crystal, symmetry, theory, result
monoclinic KMo₂O₂F₉, "P2/c, no. 13", r²SCAN+rVV10, in-plane me* 14 m₀; electron DOS effective mass 17 m₀; effective conduction band density of states (300 K) 1.7e+21 cm^-3; CB1–CB2 separation 0.00 eV; effective mass of a hole (m*h) 15 m₀; hole eff. mass (in-plane) 13 m₀
Pd6In5Ga, Cmmm, DFT-r2SCAN, palladium 4d occupation number per atom 9.4; occupied Pd 4d band center relative to the Fermi level -3.40 eV; indium 5s occupation number per atom 1.0; occupied In 5s band center relative to the Fermi level -6.83 eV; indium 5p occupation number per atom 2.1; occupied In 5p band center relative to the Fermi level -3.95 eV
orthorhombic Ti₃Rh₄Ga, "Pmma, no. 51", DFT-r2SCAN, CIELAB lightness L* 74; CIELAB a* 0.00; b* value -4; chroma in the CIE L*a*b* colour space 4
tetragonal CrRuIr₂, "P4/mmm, no. 123", DFT-r2SCAN, "plasma frequency 6.96 eV; rms band velocity at the Fermi level 6.01 ×10⁵ m/s; product of resistivity and mean free path 6.53 ×10⁻¹⁶ Ω m²; ωp,min 6.88 eV; highest plasma frequency ωp in any direction 7.00 eV; ρλ product along the best axis 6.42 ×10⁻¹⁶ Ω m²"